First-principles data

We ran r²SCAN+rVV10 on Mg4Se3S (space group Pmn21) and found that its bulk/shear modulus ratio is 3.03, its vl is 5.03 km/s, its transverse acoustic velocity is 2.41 km/s, its mean acoustic wave velocity is 2.71 km/s, its Debye temperature is 275 K and its glass limit of κ_lat is 0.64 W/(m K).